First-principles data

PBEsol+DMFT gives cubic TaCo₄Ag (F4̄3m, #216) a maximum PM-phase persistent d-shell moment of 0.418 Bohr magnetons and a maximum equal-time d-shell moment of 1.489 Bohr magnetons. DFT-r2SCAN gives tetragonal ZnIn₂S₄ (P4̄2m, #111) an E_f of -0.84 eV atom⁻¹. DFT-r2SCAN predicts that a (112̄0)-oriented rhombohedral KHS surface (R3m, #160) (d_slab = 12.3 Å) has a CBM depth below vacuum of 1.31 eV. DFT-PBEsol gives Hf(Ti) (site 2 of 2) in monoclinic Ca₃LaTi₄O₁₂ (Pm, #6) (on 1 of 8 sublattice sites) (remark: doubtful: two programs disagree under PBEsol) a substitution energy E_sub of -0.43 eV. DFT-r2SCAN predicts that a (110)-oriented slab of Ti₂TaIr (ca. 9 Å thick) has a workfunction of 4.32 eV. DFT-PBEsol gives a two-dimensional crystal of monoclinic SnSbTe₃ (P2₁/m, #11) (2-layer slab) a DOS near E_F (about ±0.2 eV) of 0.508 states/eV per atom. DFT-PBEsol gives hexagonal Sc₄C₂SbTe (P6̄m2, #187) a DOS near E_F (about ±0.2 eV) of 0.319 states/eV per atom, a G_H of 65.09 GPa, an E_Hill of 162.4 GPa, a second-order elastic constant C11 of 192.1 GPa, a second-order elastic constant C12 of 64.01 GPa and a second-order elastic constant C13 of 64.96 GPa. r²SCAN+rVV10 gives a (110)-oriented tetragonal Hf₃Cr₂N₅ surface (I4/mmm, #139) (d_slab = 8.8 Å) a workfunction of 2.64 eV. optPBE-vdW gives triclinic Ga₆Al₁₅Si₂P₁₉ (P1, #1) (two widely spaced dopants) (remark: doubtful: the cells may be in different spin or electronic states, so their differences needn't come from the stated change) a calculated widest band gap in the vicinity of the Fermi level of 1.221 eV. DFT-PBEsol gives a (100)-oriented tetragonal Co₄Ni₅ surface (I4/mmm, #139) (d_slab = 3.7 Å) a magnetization M of 1.22 Bohr magnetons per atom. r²SCAN+SOC predicts that cubic Ti₂MoPd (Fm3̄m, #225) has a DOS near E_F (about ±0.4 eV) of 0.536 states/eV per atom. DFT (LDA) predicts that Bi(S) (site 1 of 2) in triclinic InPS₂Se₂ (P1, #1) (on 1 of 12 sublattice sites) has a calculated highest occupied to lowest unoccupied eigenvalue gap of 0.399 eV.